Computed values

Li3VS3Se [R3m] | r2SCAN | effective mass of electrons 2.22 m0
CrCoNi<sub>3</sub> [Cm] | PET-OMat-S (machine-learned potential) | bulk modulus B<sub>0</sub> 184 GPa
Rb<sub>4</sub>HCl<sub>3</sub> [Pm-3m] | MVS | effective mass of electrons 0.80 m0
Pt5S3Se5Te2 [P3m1], at 4 GPa | r²SCAN+D3(BJ) | cell volume per atom 19.3 Å³/atom